| Formula | Symmetry | Functional | Result |
|---|---|---|---|
| LiMg2HgF8 | Cmmm, orthorhombic | DFT-HSE06 | size of the largest magnetic moment inside any mercury atomic sphere 0.36 Bohr magnetons; size of the largest magnetic moment inside any fluorine atomic sphere 0.16 Bohr magnetons |
| NiCr2GeO6 | R3 | DFT-HSE06 | size of the largest magnetic moment inside any chromium atomic sphere 2.51 Bohr magnetons; size of the largest magnetic moment inside any nickel atomic sphere 1.68 Bohr magnetons |
| K3Sc3MoO8 | C2/m, monoclinic | DFT-HSE06 | size of the largest magnetic moment inside any molybdenum atomic sphere 1.09 Bohr magnetons |
| YCoF7 | P2_1/c, monoclinic | DFT-HSE06 | size of the largest magnetic moment inside any cobalt atomic sphere 0.90 Bohr magnetons |
| Zn3Fe8GaO16 | Pm | DFT-HSE06 | size of the largest magnetic moment inside any iron atomic sphere 4.04 Bohr magnetons; size of the largest magnetic moment inside any oxygen atomic sphere 0.30 Bohr magnetons |
| C14H16CuN8O10 | P-1 | DFT-HSE06 | size of the largest magnetic moment inside any copper atomic sphere 0.75 Bohr magnetons |
| Ag2Zn2Cl7 | C2/m, monoclinic | DFT-HSE06 | size of the largest magnetic moment inside any silver atomic sphere 0.20 Bohr magnetons; size of the largest magnetic moment inside any chlorine atomic sphere 0.12 Bohr magnetons |
| BiMnO(PO4) | P-1, triclinic | DFT-HSE06 | size of the largest magnetic moment inside any manganese atomic sphere 4.22 Bohr magnetons |
| NiAlIrO6 | P-31c | DFT-HSE06 | size of the largest magnetic moment inside any nickel atomic sphere 1.66 Bohr magnetons; size of the largest magnetic moment inside any iridium atomic sphere 0.78 Bohr magnetons |
| In2VF6 | P2_1/c, monoclinic | DFT-HSE06 | size of the largest magnetic moment inside any vanadium atomic sphere 1.52 Bohr magnetons; size of the largest magnetic moment inside any indium atomic sphere 0.11 Bohr magnetons |
| Ba3Ni6V2O8(AsO4)4 | P1, triclinic | DFT-HSE06 | size of the largest magnetic moment inside any nickel atomic sphere 1.72 Bohr magnetons |
| Mn2Si(P2O7)2 | C2/c, monoclinic | DFT-HSE06 | size of the largest magnetic moment inside any manganese atomic sphere 4.22 Bohr magnetons |
| RbCuRuF6 | C2/c, monoclinic | DFT-HSE06 | size of the largest magnetic moment inside any copper atomic sphere 0.82 Bohr magnetons; size of the largest magnetic moment inside any ruthenium atomic sphere 0.65 Bohr magnetons |
| Ba2VOF6 | Cc, monoclinic | DFT-HSE06 | size of the largest magnetic moment inside any vanadium atomic sphere 0.74 Bohr magnetons |
| CoFeO(BO3) warwickite | Pnma, orthorhombic | DFT-HSE06 | size of the largest magnetic moment inside any iron atomic sphere 4.04 Bohr magnetons; size of the largest magnetic moment inside any cobalt atomic sphere 2.59 Bohr magnetons; size of the largest magnetic moment inside any oxygen atomic sphere 0.32 Bohr magnetons |
| V5O12 | C2, monoclinic | DFT-HSE06 | size of the largest magnetic moment inside any vanadium atomic sphere 0.77 Bohr magnetons |
| K3CdMn2F9 | P-3m1, trigonal | DFT-HSE06 | size of the largest magnetic moment inside any manganese atomic sphere 4.24 Bohr magnetons |
| KNa2MnBr6 | P1, triclinic | DFT-HSE06 | size of the largest magnetic moment inside any manganese atomic sphere 4.00 Bohr magnetons |
| Sr2BiIrO6 | R-3, rhombohedral | DFT-HSE06 | size of the largest magnetic moment inside any iridium atomic sphere 0.94 Bohr magnetons |
| TlFeO3 | Pnma, orthorhombic | DFT-HSE06 | size of the largest magnetic moment inside any iron atomic sphere 4.02 Bohr magnetons |
| LiSrRu2O8 | C2/m, monoclinic | DFT-HSE06 | size of the largest magnetic moment inside any ruthenium atomic sphere 0.61 Bohr magnetons; size of the largest magnetic moment inside any oxygen atomic sphere 0.13 Bohr magnetons |
| Sr2La2CuMnO8 | P4/mmm, tetragonal | DFT-HSE06 | size of the largest magnetic moment inside any manganese atomic sphere 3.11 Bohr magnetons; size of the largest magnetic moment inside any copper atomic sphere 0.86 Bohr magnetons; size of the largest magnetic moment inside any oxygen atomic sphere 0.13 Bohr magnetons |
| Ba2Fe2Ti4O13 | C2/m, monoclinic | DFT-HSE06 | size of the largest magnetic moment inside any iron atomic sphere 3.94 Bohr magnetons; size of the largest magnetic moment inside any oxygen atomic sphere 0.11 Bohr magnetons |
| Cu3GaV4O14 | P1, triclinic | DFT-HSE06 | size of the largest magnetic moment inside any copper atomic sphere 0.74 Bohr magnetons; size of the largest magnetic moment inside any vanadium atomic sphere 0.41 Bohr magnetons; size of the largest magnetic moment inside any oxygen atomic sphere 0.12 Bohr magnetons |